{"compound": "Ba₄UTi₃O₁₂", "space_group": "I4/mmm", "method": "r²SCAN+U", "distance to the next valence band of its spin [eV]": 1.66}